Calculated properties

At the r2SCAN level, a (11-20)-oriented LiBaInCl6 surface [P312] (13.1 Å film) shows an electron affinity of 3.97 eV.
At the r2SCAN level, the (110) surface of CdSbO2Cl [P21/m] (6.6 Å film) shows an electron affinity of 3.57 eV.
At the PBEsol level, the (010) surface of SrCa5S6 [C2/m] (6.0 Å film) shows an electron affinity of 2.73 eV.
At the HSE06 level, a (110)-oriented ordered Sn0.8Ge0.2Te surface [I4] (13.9 Å film) shows an electron affinity of 3.44 eV.
According to r2SCAN+rVV10, a 2D form of NiO2 [P6_3mc] (2 layers) has an electron affinity of 7.04 eV.
At the HSE06 level, a (100)-oriented film of Fr4OCl2 (about 14 Å thick (on the ordered crystal's own axes), with Cs for the outermost Fr) shows an electron affinity of 1.35 eV.
According to HISS, a (100)-oriented AgZn2AlSe4 surface [I-42m] (11.5 Å film) has an electron affinity of 4.38 eV.
According to r2SCAN+rVV10, a (010)-oriented ordered Cd0.5Hg0.5S surface [Pmc2_1] (7.2 Å film) has an electron affinity of 4.72 eV.
According to r2SCAN+D4, a 2D form of InSiTe3 [P-31m] (3 layers) has an electron affinity of 4.52 eV.
At the HSE06 level, a (001)-oriented MoGaO3 surface [C2/c] (7.8 Å film) (remark: not the ground state; doubtful) shows an electron affinity of 3.18 eV.
According to PBEsol, a (100)-oriented ScCuOS surface [P4/nmm] (10.8 Å film) (remark: doubtful: the cells may differ in a second way, such as a distortion that only some of them made, so their differences needn't come from the stated change) has an electron affinity of 2.72 eV.
At the HSE06 level, a (11-20)-oriented CsYSnCl6 surface [P312] (14.3 Å film) shows an electron affinity of 2.26 eV.
At the optB88-vdW level, a (110)-oriented CuAsO4 surface [I4_1md] (6.7 Å film) shows an electron affinity of 7.63 eV.
According to HSE12s, a sheet of BaPb2C2O6F2 [R-3m] (2 layers) has an electron affinity of 1.05 eV.
According to LDA, a sheet of Ca2HgBr6 [C2/m] (2 layers) has an electron affinity of 5.34 eV.
According to PBEsol, a (110)-oriented K2NaIrH6 surface [Fm-3m] (5.7 Å film) has an electron affinity of 1.74 eV.
At the PBEsol level, a (11-20)-oriented HgAlSCl surface [P3m1] (5.4 Å film) shows an electron affinity of 3.92 eV.
At the HISS level, the (101) surface of BaAl2Te4 [P4/nbm] (5.2 Å film) shows an electron affinity of 2.75 eV.
According to r2SCAN+D3(BJ), the (101) surface of Rb2TiCl4Br2 [I4/mmm] (11.7 Å film) has an electron affinity of 4.53 eV.
At the PBEsol level, a (10-10)-oriented Ga3N2P surface [P31m] (15.3 Å film) shows an electron affinity of 4.56 eV.
At the LDA+U level, a 2D form of NpSeO5 shows an electron affinity of 4.65 eV.
According to HSE06, a (101)-oriented KTlCl4 surface [I4_1/a] (12.6 Å film) has an electron affinity of 4.09 eV.
According to LDA, a (010)-oriented Zn3Se2Te surface [Cc] (18.4 Å film) has an electron affinity of 4.23 eV.
At the mBEEF level, the (010) surface of Rb2AgCl7 [C2/m] (13.7 Å film) shows an electron affinity of 6.44 eV.
At the vdW-DF2 level, a 2D form of ordered GaSe0.5S0.5 [Imm2] (1 layer) shows an electron affinity of 3.87 eV.
According to N12-SX, the (11-20) surface of Cs4KH5 [R-3m] (6.5 Å film) has an electron affinity of 0.82 eV.
According to HSE06, a (100)-oriented La2OSe2 surface [Cmc2_1] (8.3 Å film) has an electron affinity of 2.26 eV.
At the SOGGA level, a (110)-oriented CdHg2Se2Te surface [Cmc2_1] (6.6 Å film) shows an electron affinity of 4.15 eV.
According to LDA, a 2D form of PdSnSe4 [P2/m] (2 layers) has an electron affinity of 5.29 eV.
According to HSE06, a (110)-oriented CdSbSe2I surface [C2/m] (7.9 Å film) has an electron affinity of 4.02 eV.
At the HISS+SOC level, the (11-20) surface of Sc4C2SSe [P-6m2] (3.4 Å film) (remark: doubtful: this k-mesh is coarse for a metal) shows an electron affinity of 2.41 eV.
According to PBEsol, a (110)-oriented film of BaPdS2 (about 11 Å thick, with Sr for the outermost Ba) has an electron affinity of 3.29 eV.